| crystal | symmetry | system | theory | remark | result |
|---|---|---|---|---|---|
| the gas-phase dissociative electron attachment e⁻ + AlO(OH) → Al(OH) + O⁻ | - | - | ωB97M-V//ωB97X-D3(BJ) | not checked against measurements | 0 K thermochemical threshold energy 2.73 eV |
| Au5Sr | P6/mmm | - | RPBE | not checked against measurements | λ_ep 0.511; a-axis transport EPC constant 0.531; transport EPC constant λ_tr (c axis) 0.472; Allen-Dynes logarithmic average phonon frequency 5.56 meV |
| reaction LuCl2(g) → LuCl(g) + Cl(g) | - | - | CCSD(T)//ωB97X-D3(BJ) | not checked against measurements | D_0 4.34 eV |
| clean InP(110) | - | reaction H2S(g) → SH* + H* (dissociative adsorption; SH goes to the In atom and H to the P atom) at two bonded surface atoms (bare In and bare P), 1.47 nm² cell | r2SCAN+rVV10 | charges from the smooth valence density | effective Bader charge at the TS geometry of the P atom taking part in the reaction -0.77 e; effective Bader charge at the TS geometry of the In atom taking part in the reaction 0.96 e; effective Bader charge at the TS geometry of the S atom taking part in the reaction -0.28 e; effective Bader charge at the TS geometry of the H atom taking part in the reaction 0.10 e |
| SiGe (F-43m) with Ga on 6.25% of the Si sites (1.5×10²¹ cm⁻³) | - | ordered alloy, periodic array of neutral dopants, at the undoped r2SCAN lattice, no spin-orbit coupling | TASK on r2SCAN geometries | the same calculation in HSE06 missed its lab check | theoretical shift in bandgap energy from the undoped to the doped crystal (host-like band edges) -0.086 eV |
| amorphous SiO2 surface with an OH density of 4.1 nm⁻² | - | reaction O-[C4H12NSi]* + WCl5 → O-WCl4* + [C4H12NSi]Cl at a full inhibitor layer of bis(dimethylamino)dimethylsilane (bound by SiMe2(NMe2)2 + H* → SiC4H12N* + C2H7N; 2.1 per nm²), less one molecule per cell,, 1.45 nm² of surface per supercell | rev-vdW-DF2//r2SCAN+rVV10 | not checked against measurements; one patch of a glass that a learned potential made; the reference layer relaxed to a lower form; the slab has a lower form | TS energy relative to separated reactants 1.36 eV; transition-state energy relative to the adsorbed state 2.16 eV; reaction energy with the products still adsorbed, referenced to the separated reactants -0.31 eV; reaction energy between isolated reactants and isolated products 0.57 eV |
| Si | Fd-3m | Sb on Si's site at the intrinsic stacking fault on (111), charge +1 | PBEsol on rescaled r2SCAN geometries (VASP) | not checked against measurements; may be wrong, to judge by measurements | ΔE_seg (site adjacent to the fault plane, nearest position, negative = segregation favored) -0.042 eV |
| single W atom on freestanding 1H-phase MoSe2 monolayer with both Se atoms removed from each of two neighbouring columns | - | - | RPBE on r2SCAN+rVV10 geometries | not checked against measurements; a trap on the path costs more to leave; leaving the opening costs more | E_b for penetration through the sheet, from the landing site 0.77 eV |
| Si0.5Ge0.5(100)-(2×1), with one H on each dimer atom, after replacing 4.9 H per nm² by F | - | removal of one surface atom as GeF4(g), 1.23 nm² cell | RPBE//r2SCAN+rVV10 | not checked against measurements; a rebuilt layer, which a real surface needn't reach; an upper bound; one random arrangement of the alloy | lowest-energy removal cost among the sites examined, any ligands taken off the surface 5.30 eV |
| elementary step *PF → *F + *P on the Si-terminated (111) surface of NiSi2 | - | - | harmonic transition-state theory on RPBE//rev-vdW-DF2 | - | log₁₀ of the forward rate constant k_f (s⁻¹) at 200 °C 8.2; log₁₀ of the forward rate constant k_f (s⁻¹) at 300 °C 9.0; log₁₀ of the forward rate constant k_f (s⁻¹) at 400 °C 9.6; log10 of the reverse rate constant in s⁻¹ at 300 °C, per site at unit coverages -7.2 |
| polar o-ZrO2 with 6.25% of the cations replaced by Cd and 3.12% of the O sites left vacant as compensation | - | stress-free cell, one SQS of composition Zr30Cd2O62, uniform +P to -P reversal, polar ↔ spacer layers | DFT (r2SCAN) | not checked against measurements | ferroelectric switching barrier 47.9 meV per formula unit; relative energy of the reversed state (initial state = 0, dopants not redistributed) 38.9 meV per formula unit; P_sp (half the switching charge along c) 45.9 μC/cm2 |
| CH3I on an otherwise clean Cu(111) surface | - | molecularly adsorbed at 1.14 per nm² | RPBE | the same calculation in r2SCAN+rVV10 missed its lab check | E_ads (negative for stable adsorption) -0.03 eV |
| amorphous InGaZnO4 (cooled at 270 K/ps) | - | In atom (neighbours O at 2.12, 2.18, 2.22, 2.36 and 2.41 Å; H at 2.16 Å; nearest metal Ga at 2.93 Å; 2.11 Å from the defect) at an O vacancy holding one H (charge 0; as H on metal; the missing O was bonded to 1 In, 1 Ga and 2 Zn; nearest metals Zn at 1.7 Å, In at 2.1 Å, Ga at 2.3 Å, Zn at 2.4 Å and In at 3.4 Å) | LAK on r2SCAN geometries | not checked against measurements; a learned potential made the glass; it may ionize in a larger cell; the isotropic part lacks core polarization; this form is never the stable one in HSE06 | ¹¹⁵In Fermi contact hyperfine coupling 1742 MHz; smallest-magnitude eigenvalue of the In-115 hyperfine matrix 1685 MHz; intermediate-magnitude principal value of the ¹¹⁵In hyperfine tensor 1687 MHz; principal value of A(¹¹⁵In) with the largest magnitude 1855 MHz |
| gaseous MoCl(CO)3⁺ | - | triplet, cation of: tricarbonylchloromolybdenum | ωB97X-D3(BJ) | - | maximum C-Mo-Cl angle 160 degrees |
| Al3Ni2 | P-3m1 | random distribution of interstitial oxygen, concentration of 6.0 per 100 lattice sites, initially placed at the site identified by a DFT search | LDA on PBEsol geometries | the interstitials may not be on their most stable site; many interstitials left their starting site; not fully relaxed | Fermi-level DOS per atom 0.25 states/(eV atom) |
| CH2OH* decomposition to CH2* + OH* on an Al-terminated γ-TiAl(110) slab | - | - | harmonic transition-state theory on rev-vdW-DF2 | this method missed its lab check on barriers | log₁₀ of the forward rate constant k_f (s⁻¹) at 200 °C 8.8; log₁₀ of the forward rate constant k_f (s⁻¹) at 300 °C 9.5; log₁₀ of the forward rate constant k_f (s⁻¹) at 400 °C 10.0; log10 of the reverse rate constant in s⁻¹ at 300 °C, per site at unit coverages -7.4 |
| Ru5Si3 | Pbam | r2SCAN-relaxed structure, c < a < b | LAK + Boltzmann transport with a constant mean free path | not checked against measurements | orbital MR (B ⊥ I, Bλ = 100 T nm, three-axis average) 2.1 %; orbital MR (B ⊥ I, Bλ = 1000 T nm, three-axis average) 40 %; three-axis-averaged longitudinal orbital magnetoresistance at Bλ = 100 T·nm 0.75 %; three-axis-averaged longitudinal orbital magnetoresistance at Bλ = 1000 T·nm 15 % |
| electron-impact ion-pair formation from gas-phase InCl2(AsH3) producing InCl2⁻ and AsH3⁺ | - | - | PBE0-D3(BJ)//ωB97X-D3(BJ) | not checked against measurements | 0 K thermochemical threshold energy 6.87 eV |
| HZO | Pc | Fe dopant on a Hf site (Fe_Hf), polar orthorhombic phase, Hf and Zr in alternate (001) planes, charge 0, spin 3, about C1 symmetry, nucleus: Zr with 7 O at 2.02 to 2.29 Å, 3.69 Å from the atom with the most spin | r2SCAN on HSE06 geometries | a lower, rearranged state exists | ∫(ρ↑ − ρ↓) dV over the atom's Voronoi cell 0.009 electrons |
| 3C-silicon carbide | - | O dopant on a C site (O_C), most stable geometry for each charge state | DFT (r2SCAN) | not checked against measurements | Ω_rel at q = 0 0.7 Å^3; dE_f/dε for biaxial strain in the (001) plane, tension positive, q = 0 -12 meV/%; minimum ∂E_form/∂ε over orientations, uniaxial tension along [110] with lateral relaxation, charge state 0 -44 meV/%; highest slope of formation energy vs. tensile strain among defect orientations, uniaxial stress along [110], charge 0 31 meV/% |
| [Cu(H2O)4]⁺(aq) + C6H12NO4⁻(aq) ⇌ [Cu(C6H12NO4)(H2O)](aq) + 3 H2O | - | ligand, in any protonation state: bicinate | r2SCAN-D4/SMD//B3LYP-D4 with no outer waters | the same calculation in ωB97M-V/SMD missed its lab check; the method's mean absolute error on like measurements is 8.8 log units | decadic logarithm of the complexation constant at 25 °C 12.0 |
| amorphous oxide with a metal composition of In:Ga:Zn = 5:1:3 | - | O vacancy (charge +1; the missing O was bonded to 2 In, 1 Ga and 1 Zn; nearest metals Ga at 1.8 Å, Zn at 2.0 Å, In at 2.5 Å, In at 3.0 Å and Ga at 3.5 Å) | DFT (r2SCAN) | not checked against measurements; a learned potential made the glass; this form is never the stable one in HSE06 | root-mean-square width of the entire electron spin resonance spectrum arising from indium, gallium and hydrogen hyperfine interactions 52.3 mT; rms EPR linewidth ΔB_rms (whole pattern, In, Ga and H hyperfine structure, top-contributing nucleus left out) 7.0 mT; participation ratio P of the spin distribution (~170-atom cell, whole cell = 1) 0.045 |
| polar o-HfO2 with 12.5% of the cations replaced by Y and 3.12% of the O sites left vacant as compensation | - | (111) layer biaxially strained by +2%, one Hf28Y4O62 quasirandom cell, no configurational averaging | DFT (r2SCAN) | not checked against measurements | a 5.294 Å; cell parameter b 5.119 Å; c lattice parameter 5.147 Å |
| Si-terminated NbSi2(10-12) slab with As substituted at one Si site 4.1 Å below the surface | - | - | rev-vdW-DF2 | this method missed its lab check on pure metals | E_form(As_Si) with respect to AsH3(g) − 3/2 H2(g) and solid Si -0.57 eV |
| gas-phase fragmentation of the As(O)H2⁻ anion to O⁻ and neutral AsH2 | - | - | ωB97M-V//ωB97X-D3(BJ) | not checked against measurements | energy of dissociation at 0 K 4.01 eV |
| step in which adsorbed CoCl2 and adsorbed H react to give adsorbed CoCl and adsorbed HCl on Co/Si-terminated CoSi2(110) | - | - | r2SCAN+rVV10//rev-vdW-DF2 | the same calculation in rev-vdW-DF2 missed its lab check | reaction barrier referenced to the separately adsorbed reactants 1.67 eV |
| the gas-phase dissociation Nb(OEt)5⁺ → Nb(OEt)4⁺ + OEt | - | - | ωB97M-V//ωB97X-D3(BJ) | not checked against measurements; a structure keeps a stray imaginary mode | energy of dissociation at 0 K 0.64 eV |
| Ti-substituted SrTiO3 perovskite (1 Ti replacing Sr, 1 Sr vacancy, 8-f.u. cell) | - | most stable configuration found, stress-free, Pm symmetry, pseudocubic setting (a ≤ b ≤ c) | DFT-LDA | the same calculation in r2SCAN+rVV10 missed its lab check; functionals give different space groups; the cell is polar, so this may be a frozen ferroelectric's response; omits the quantum motion that keeps real SrTiO3 non-polar | soft phonon frequency for polarization along a 67 1/cm; soft phonon frequency for polarization along b 185 1/cm; c-axis soft-mode frequency 89 1/cm; Δε_soft/ε_ion along a 0.74; relative contribution of the soft mode to the lattice dielectric constant along b 0.13; soft-mode fraction of the ionic dielectric constant along c 0.12 |
| P in place of Si at the (113) twin boundary in C54-phase TiSi2 | - | solute loading 1.4 atoms nm⁻², a the shortest axis, c the longest | PBEsol + Landauer transport | the same calculation in r2SCAN missed its lab check on pure metals' clean boundaries; may not be converged | ΔRA relative to the clean boundary 0.13 fΩ m²; specific resistance 1.79 fΩ m²; electron reflection coefficient R (mean) 51.8 %; area-normalized Landauer conductance 0.2897 ×10¹⁵ S/m² |
| ScF3 (100) facet at its site of sixfold coordination | - | reaction ScCl3* → Sc vacancy + ScCl3(g) at a top Sc atom (originally bonded to 6 F), periodic surface cell, 1.62 nm² in area | RPBE//r2SCAN+rVV10 | not checked against measurements; a state may be metastable; includes a rearrangement of the surface; the vacancy's form may be peculiar to r2SCAN+rVV10 | etch product desorption energy 2.91 eV |
| Cu native-oxide surrogate, Cu2O(100) with 5.6 bridging OH per square nanometer | - | reaction Mo(cht)(CO)3 → C10H7MoO3* + H* (by C-H scission; Mo(cht)(CO)3 = tricarbonyl(cycloheptatriene)molybdenum), 1.43 nm² supercell, gas pressure 10 Pa | transition-state theory on HSE06-D3(BJ)//r2SCAN+rVV10 | r2SCAN+rVV10 missed its lab check on sticking probabilities; with estimated vibrations | log10 of the first-order rate constant for reaction of the adsorbed species, in s⁻¹, at 250 °C -3.3 |
| Si46N32C26H28 model of a-SiCN:H at 21 at% H | - | one Kr atom, most stable site in a single supercell, center 2.08 Å from the nearest unperturbed host atom, shortest guest–host distance d(Kr–H) = 2.63 Å | r2SCAN+rVV10 | not checked against measurements; the glass is a bond-switching model; bonds of the glass change | incorporation energy relative to the isolated gas species (negative if bound) -0.15 eV; ΔZPE of dissolution 0.01 eV |